DFT results

RPBE run on NbN (space group Fm-3m) finished: DOS near EF (about ±0.2 eV) = 0.465 states/eV per atom, mean Fermi velocity ⟨vF⟩ = 8.500 10⁵ m/s
LDA run on Be4I5Br3 (space group No. 1) (remark: doubtful) finished: CBM effective mass = 0.46 mₑ